Task: estimate the r²SCAN result for Ca2NiPt3Ge4 (P-4m2).
Answer: reflectivity at 450 nm 50 %, reflectivity at 550 nm 59 %, reflectivity at 633 nm 66 % and reflectivity at 650 nm 66 %

Q: What does r²SCAN give for Mg3YRb2F12 (R-3m)?
A: The volume is 16.1 Å3/atom.

Task: estimate the r²SCAN+rVV10 result for C28H18Br4CoF2N2O2 (C2).
Answer: volume 11.3 Å3/atom

Task: estimate the r²SCAN result for Zn3Co3Mn2 (Pmmm).
Answer: bare Drude plasma energy 4.91 eV, smallest principal value of unscreened ħω_p 4.33 eV, energy of the lowest plasmon mode 14.42 eV, −ε′/ε″ (633 nm) 0.24, solar absorptance of an opaque sample 38 % and daylight transmittance of a 10 nm film 24 %

Task: estimate the r²SCAN result for AlIr2HfCa (I-4m2).
Answer: ratio of absorption cross-section to particle volume for a small sphere suspended in water at wavelengths of 400 to 700 nm 15 μm²/μm³ and ratio of absorption cross-section to particle volume for a small sphere suspended in water at wavelengths of 700 to 1350 nm 7.0 μm²/μm³

Q: What does r²SCAN give for VMg2N3 (C2/c)?
A: The mass density is 3.52 g/cm3.

Task: estimate the r²SCAN+rVV10 result for C10H9N3O2S2 (P-1).
Answer: energy offset between the first and second valence bands 0.02 eV

Q: What does r²SCAN+rVV10 give for CeBrCl3 (C2/m)?
A: The effective mass of holes at 9° to the c-axis is 0.64 m_e, the valence-band hole effective mass at an angle of 9° to the reciprocal axis a* is 2.3 m_e and the hole eff. mass (b direction) is 2.5 m_e.